Calculated properties

PET-OMat-S (machine-learned potential) run on TiW4 [R-3m] finished: Hill-averaged shear modulus GH = 88.12 GPa, E_VRH = 236.7 GPa, c11 = 366.9 GPa, c12 = 195.1 GPa, c13 = 194.8 GPa, c33 = 362.6 GPa
DFT (PBE) run on PdSi (palladium silicide) [P4/nmm] finished: electronic DOS in a window of about ±0.2 eV centered on the Fermi energy = 0.252 states/eV per atom, mean Fermi velocity ⟨vF⟩ = 7.077 10⁵ m/s
DFT (PBE) run on GeNiSi(110) surface [F-43m], 9.9 Å slab finished: surface energy per unit area = 0.92 J m-2
DFT (PBEsol) run on Mg₂MnB₆ (magnesium manganese boride) [C2/m] finished: cell length a = 8.471 Å, b-axis lattice constant = 3.013 Å, lattice parameter c = 6.177 Å, volumetric mass density = 3.565 g/cm^3, mean NN distance = 1.941 Å, cell angle beta (conventional cell) = 95.68 degrees
r2SCAN+D3(BJ) run on alpha-HgI₂ [P4₂/nmc], isolated sheet, number of layers: 2 finished: energy of cleavage = 0.21 J m-2
PET-OMat-S (machine-learned potential) run on Fe-Sn compound Fe₃Sn [Fm-3m], Pb atom occupying a Sn lattice site, 1 out of 8 finished: ΔE_sub = 1.44 eV
PW91 run on KNaLa₂Sn₄O₁₂ [Pmm2] (remark: doubtful: it includes the strain energy of another functional's geometry) finished: E_f = -2.04 eV per atom
r2SCAN meta-GGA run on Ir-Ga compound IrGa₃ [P4₂/mnm], (100) facet, 16.2 Å slab finished: workfunction = 4.82 eV